First-principles data

PET-OMat-S (machine-learned potential) run on monoclinic CNTi₂ [C2/m], (010) face, film thickness 4.5 Å finished: surface energy = 3.3 J/m²
LDA run on CaCdBr4 [P2/m] finished: volume = 28 Å³ per atom